C12H18NiO4 (space group P-1); r2SCAN+rVV10; C<sub>44</sub> 7.0 GPa; C<sub>55</sub> 20.2 GPa; C<sub>66</sub> 12.0 GPa; C<sub>14</sub> 1.4 GPa; C<sub>15</sub> 10.4 GPa; C<sub>16</sub> -0.1 GPa
C11H21NO4 (space group P21); r2SCAN+rVV10; C<sub>11</sub> 22.4 GPa; C<sub>12</sub> 8.4 GPa; C<sub>13</sub> 9.0 GPa; C<sub>22</sub> 21.4 GPa; C<sub>23</sub> 9.3 GPa; C<sub>33</sub> 18.8 GPa
Ca<sub>5</sub>LaAu<sub>6</sub> (space group Cmmm); r²SCAN; C<sub>11</sub> 90.7 GPa; C<sub>12</sub> 40.0 GPa; C<sub>13</sub> 43.7 GPa; C<sub>22</sub> 93.7 GPa; C<sub>23</sub> 43.3 GPa; C<sub>33</sub> 87.1 GPa
CoPdGe<sub>2</sub> (space group Pmc2<sub>1</sub>); r²SCAN; C<sub>44</sub> 106 GPa; C<sub>55</sub> 102 GPa; C<sub>66</sub> 84.9 GPa
Y<sub>3</sub>RhIr<sub>2</sub>Zn<sub>3</sub> (space group P-62m); r²SCAN; C<sub>11</sub> 161 GPa; C<sub>12</sub> 85.1 GPa; C<sub>13</sub> 103 GPa; C<sub>33</sub> 156 GPa; C<sub>44</sub> 54.0 GPa
Ca2GaSbO6 (space group P21/c); r²SCAN; C<sub>44</sub> 117 GPa; C<sub>55</sub> 97.3 GPa; C<sub>66</sub> 76.5 GPa; C<sub>15</sub> 6.0 GPa; C<sub>25</sub> 4.7 GPa; C<sub>35</sub> -7.4 GPa
NiSO4·H2O (space group C2/c); r2SCAN+U; C<sub>46</sub> 6.9 GPa
orthorhombic palladium monosilicide; r²SCAN; C<sub>44</sub> 84.2 GPa; C<sub>55</sub> 100 GPa; C<sub>66</sub> 81.2 GPa